DFT-PBE predicts that tantalum dioxide fluoride (TaO2F) (P42/mmc) (+3% equibiaxial strain in (001), other strain components zero) has a calculated smallest direct gap of 2.330 eV. Experimentally, unstrained TaO2F (Pm-3m) has an optical gap of 4.1 eV (powder, diffuse reflectance).
DFT-PBE gives cuprite (red copper oxide) ([110] axis strained uniaxially by +3%) a calculated smallest direct gap of 0.337 eV. When unstrained Cu2O (cuprite, Pn-3m) is measured, the band gap is 2.1 eV.
HSE06@PBE predicts that α-trigermanium tetranitride (biaxially strained by -2.4% in the (0001) plane) has a calculated smallest direct gap of 3.941 eV.
DFT-PBEsol predicts that a sheet of GeSb2Te4 has a calculated smallest direct gap of 0.532 eV.
PBE0 predicts that AlBN2 (P3m1) has a calculated smallest direct gap of 7.341 eV.
TPSS gives Zr2PbBaO6 (Pmm2) a calculated smallest direct gap of 3.566 eV.
DFT-HSE06 gives CdHgSSe (R3m) (-1.5% uniaxial strain along [0001], other dimensions held) a calculated smallest direct gap of 0.484 eV.
HSE06@PBE predicts that SiSe2 (I-42d) has a calculated smallest direct gap of 3.452 eV.
HSE06@PBE gives body-centered tetragonal lithium boronitride a calculated smallest direct gap of 4.501 eV.
HSE06@PBE predicts that PbSnO2 (Cmc21) (biaxially strained by +3% in the (001) plane) has a calculated smallest direct gap of 2.474 eV.
DFT (LDA) predicts that Cd2ZnS3 (P3m1) (on the lattice of Cd2ZnSe3) has a calculated smallest direct gap of 0.583 eV.
GW (G0W0@PBE) predicts that wurtzite magnesium monoxide (P63mc) has a calculated smallest direct gap of 5.661 eV. Experiment gives MgO (Fm-3m) a band gap of 7.6 eV.